Simulation summary

Crystal  Symmetry  Theory  Cell volume per atom [Å³ per atom]
rhombohedral ordered In0.5Ga0.5Sb0.75P0.25  R3m  r2SCAN+D4  29.3
monoclinic ScGa3O6  Cm  GGA-PBEsol  10.6